- pyridine adsorbed on Ge(100)-(2×1), with one SH and one H on each dimer, and every SH on the same side of the row, coverage 0.78 per nm², intact: r²SCAN+rVV10 (remark: not checked against measurements; at best metastable, as a reacted form is lower in r2SCAN+rVV10) E<sub>slab</sub>+ads − E<sub>slab</sub> − E<sub>ads</sub>,free -0.59 eV
- AlN(10-10) with all Al on-top sites singly occupied by OH and all N on-top sites by H, loss peak (mostly the N-H stretch of weakly hydrogen-bonded NH bonded to three Al) in the infrared difference spectrum (after less before, reacting groups only, field normal to the surface, 20 cm-1 line width) of the step O-H* + HfCl4 → O-HfCl3* + HCl, 0.9 nm² cell: r²SCAN+rVV10 (remark: the product may have lower forms) harmonic frequency ω 3338 1/cm
- fluorinated monoclinic HfO2(-111), with 18.3 F per nm², C atom (bonded to 3 H and N; 5.7 Å above the adsorbate-free surface's top heavy atom; one of 5 alike) of intact adsorbed HfCp(NMe2)3, coverage 0.76 per nm²: PBEsol ΔSCF on r²SCAN+rVV10 geometries (remark: not checked against measurements; the surface is metastable, as it has a lower form; a bond of the surface opens) carbon 1s binding energy relative to that of C bonded to 3 H and one N in cyclopentadienyl tris(dimethylamino)hafnium vapour 1.48 eV
- a-In-Ga-O (cation ratio In:Ga = 1:1), O atom (bonded to 1 In and 3 Ga at 1.85 to 2.42 Å), defect-free, quenched sample 5: HSE06 on r²SCAN geometries (remark: such values missed their lab check; a learned potential made the glass) ¹⁷O C_Q 3.64 MHz
- zinc-blende indium(III) phosphide, pair made of sulfur substituting for phosphorus and oxygen substituting for phosphorus, charge +1, spin 1/2, about Cs symmetry, nucleus: In with 1 O at 2.30 Å and 3 P at 2.57 to 2.59 Å, 3.74 Å from the atom with the most spin, mean of 2 alike: PBEsol on HSE06 geometries (remark: this charge is never the stable one; the isotropic part lacks core polarization) ¹¹⁵In isotropic hyperfine constant 524 MHz, axial component of the ¹¹⁵In hyperfine tensor, (A∥ − a<sub>iso</sub>)/2 20.6 MHz
- Si0.5Ge0.5(100)-(2×1), with one H on each dimer atom, band of the rock of CH3 bonded to C (mixed with the rock of CH2 bonded to C and N; one mode per cell) at the reacting site after the step Si-H* + Hf(NEtMe)4 → Si-Hf(NEtMe)3* + HNEtMe, 1.2 nm² cell: r²SCAN+rVV10 (remark: not checked against measurements; one random arrangement of the alloy; the product may have lower forms) integrated IR absorption intensity per cell, polarised along the surface normal 0.2 km/mol
- decomposition of AlH(CH<sub>3</sub>)<sub>2</sub>* to AlH(CH<sub>3</sub>)* + CH<sub>3</sub>* on CH<sub>2</sub>CHCH<sub>2</sub>-covered Al/Ni-terminated NiAl(110) at 3.2 CH<sub>2</sub>CHCH<sub>2</sub>/nm², 0.94 nm² cell: harmonic transition-state theory on r²SCAN+rVV10//rev-vdW-DF2 (remark: the same calculation in rev-vdW-DF2 missed its lab check on clean surfaces' barriers; the saddle has no imaginary mode on a rigid slab) 200 °C forward rate constant, log10(k/s⁻¹) 8.5, 300 °C forward rate constant, log10(k/s⁻¹) 9.3, 400 °C forward rate constant, log10(k/s⁻¹) 9.8, log10(k<sub>rev</sub>/s⁻¹) at 300 °C, per site at unit coverages 8.9, log10 of the probability of reaction per impinging gas molecule at 300 °C, provided the layer does not block it 0.0
- a-Ga-Zn-O (cation ratio Ga:Zn = 5:1), O atom (bonded to 2 Ga and 1 Zn; 3.76 Å from the defect) at interstitial H (charge -1; as a hydroxyl; nearest metals Ga at 2.4 Å, Ga at 2.6 Å, Zn at 2.6 Å, Ga at 2.7 Å and Zn at 2.9 Å): r²SCAN (remark: such values missed their lab check; a learned potential made the glass; metals trap two of the electrons; includes a lasting rearrangement of the glass) ¹⁷O C_Q 4.90 MHz, η (EFG) 0.55
- hydroxylated α-cristobalite SiO<sub>2</sub>(101) (single silanols, 4.9 OH/nm²), band of the wag of CH2 bonded to C and Ru (mixed with the bend of OH bonded to Si; the lower in wavenumber of 2 such; one mode per cell) at the reacting site after the step O-H* + Ru(EtCp)(dmpd) → O-Ru(dmpd)* + EtCpH (dmpd = 2,4-dimethylpentadienyl), 1.6 nm² cell: r²SCAN+rVV10 (remark: the product may have lower forms) contrib. of named motion to band 55 %
- hexagonal germania, pair made of a hydrogen interstitial and nitrogen substituting for oxygen, in its lowest form at each charge: HSE (remark: the supercell may bias an open shell's anisotropy; not checked against measurements) lowest eigenvalue of the elastic dipole tensor in charge state +1, with the Fermi level at the VBM (positive for lattice expansion) -1.6 eV, intermediate principal value of the force dipole tensor (elastic dipole, positive for dilation of the crystal) in the +1 charge state, E<sub>F</sub> at the valence band top 1.1 eV, P<sub>max</sub>(q = +1, E<sub>F</sub> = E<sub>VBM</sub>), largest eigenvalue of the elastic dipole tensor (positive = expansion) 2.2 eV
- Au(111) (clean surface), ordered monolayer of the alcohol C10H5F17O (R-OH → RO* + ½ H2, R = 1H,1H,2H,2H-perfluorodecyl), 2.29 molecules per nm², 1 per cell: optB88-vdW on rev-vdW-DF2 geometries (remark: not checked against measurements; noisy by about 0.05 eV; without the herringbone reconstruction) work function of the bare surface 5.50 eV
- subsurface interstitial F under the Si-terminated Mo3Si(110) surface, the most weakly bound atom of an adsorbed layer of 10.3 F atoms/nm² (7 per cell), with the others left on the surface, most stable site up to 2.15 Å deep: rev-vdW-DF2 vertical position of F above the clean surface's outermost atoms -2.66 Å, distance between F and the closest Si atom 1.82 Å, distance between F and the closest Mo atom 2.08 Å, distance from F to its nearest F neighbor in the adlayer 4.43 Å, QTAIM charge of F -0.92 e
- amorphous In-Ga-Zn-O (In:Ga:Zn = 4:1:1), Ga atom (neighbours O at 1.82, 1.85, 1.88 and 1.90 Å; nearest metal Zn at 2.90 Å; 2.59 Å from the defect) at interstitial H (charge +1; as a hydroxyl; nearest metals Ga at 2.6 Å, In at 2.6 Å, In at 2.8 Å, In at 3.0 Å and In at 3.3 Å): LAK on r²SCAN geometries (remark: such values missed their lab check; a learned potential made the glass; the structure isn't a minimum in HSE06; includes a lasting rearrangement of the glass) NQCC C_Q for Ga-71 20.6 MHz, η (EFG) 0.39
- silicon dangling bond with three silicon neighbors after fluorine addition, close to the interface of HfSiO<sub>4</sub> with Si(001), 0.7 Å into the Si from interface 1, the upper (001) face of Si against HfSiO4: HISS (remark: one site in one model; the site was built around H, so may be tight; a lower structure may be missing; not checked against measurements) energy of passivation with F<sub>2</sub> molecules as the source or sink of atoms (E<sub>F</sub> midway between the Si VBM and CBM, negative if exothermic) -4.94 eV, passivation reaction energy ΔE<sub>r</sub> (products minus reactants, HF source, 1/2 H<sub>2</sub> by-product, E<sub>F</sub> at mid-gap of Si) -1.90 eV
- Si/C co-substituted zinc-blende Al<sub>0.75</sub>Sc<sub>0.25</sub>N with cation-site Si and anion-site C fractions of 2.08% and 2.08% respectively, stress-free, one quasi-random Al35Sc12SiCN47 cell: r²SCAN+rVV10 ECN(Al) 4.0, average bond length of Al 1.909 Å, ECN(Sc) 4.0, average bond length of Sc 2.066 Å, ECN(Si) 4.0, average bond length of Si 1.804 Å
- non-crystalline InGaZnO<sub>4</sub> formed by cooling at 3 kelvin per picosecond, O atom (neighbours Ga at 1.82 Å (which has 4 O), Ga at 1.83 Å (4 O), Zn at 2.00 Å (4 O)), defect-free, quenched sample 7, 1 eV broadening, energy scale calibrated to ZnO's measured peak: r²SCAN with half a core hole (remark: such values missed their lab check; a learned potential made the glass) O K-edge XANES onset energy at σ = 0.25 Mb 532.62 eV, centre of gravity of the oxygen K-edge X-ray absorption spectrum over 528–548 eV 539.36 eV, O K-edge XANES peak energy (peak 1 of 2) 535.6 eV, O K-edge XAS peak position (peak 2 of 2) 537.9 eV